{"compound": "Fe1 Ti2 Zn2 (0 0 1) surface", "space_group": "#139", "method": "r2SCAN", "vacuum work function [eV]": 3.97}
{"compound": "BiSc7In8F48", "space_group": "R-3", "method": "r2SCAN0", "formation energy [eV/atom]": -3.53}
{"compound": "F8 Ni1 Sn1", "space_group": "#44", "method": "r2SCAN+rVV10", "maximum local magnetic moment [μ_B]": 0.67, "volume magnetization μ0M [T]": 0.00}
{"compound": "Bi6 F22 Ti1", "space_group": "#2", "method": "r2SCAN", "cell volume per atom [Å^3/atom]": 14.7}
{"compound": "Ca1 F4 O4 S1 Sr2", "space_group": "#51", "method": "HSE06", "calculated band gap [eV]": 7.05}
{"compound": "Ni3GeSi5", "space_group": "Cmce", "method": "r2SCAN", "modulus of rigidity [GPa]": 66, "elastic modulus [GPa]": 173}
{"compound": "CsLa5Ni12Ge12", "space_group": "P2/c", "method": "r2SCAN", "mean surface energy of the equilibrium morphology [J/m2]": 0.64, "area fraction of the dominant facet family in the Wulff shape [%]": 63, "flatness of the Wulff polyhedron": 3.88, "degree of elongation of the equilibrium particle shape": 1.02, "formation energy ΔEf for a 5 nm crystallite [eV/atom]": -0.479}
{"compound": "Bi23Cu8CmO48", "space_group": "C2", "method": "r2SCAN+U", "calculated density [g cm⁻³]": 8.76, "formation energy ΔEcp relative to the most competing phases [meV/atom]": 76}
{"compound": "B1 Ni6 P2 (11-21) surface", "space_group": "#189", "method": "r2SCAN", "remark": "on the NiB side of (11−21), next to Ni", "dissociative adsorption barrier of gas-phase H2O (r2SCAN) [eV]": 0.21, "ΔE‡_diss(H2O*, r²SCAN) [eV]": 0.83, "ETS(H2O dissociation, r²SCAN) [eV]": 0.21, "r2SCAN energy of H2O fragments coadsorbed on neighboring sites [eV]": -0.70}
{"compound": "Ba3 N1 Te1 (2 1 1) surface", "space_group": "#221", "method": "r2SCAN", "surface energy γ [J/m2]": 0.17}
{"compound": "Hf5TiN5", "space_group": "C2/m", "method": "r2SCAN", "modulus of rigidity [GPa]": 139, "elastic modulus [GPa]": 351}
{"compound": "Co2 Fe2 Ga1 Te1", "space_group": "#174", "method": "r2SCAN", "modulus of rigidity [GPa]": 38, "elastic modulus [GPa]": 94}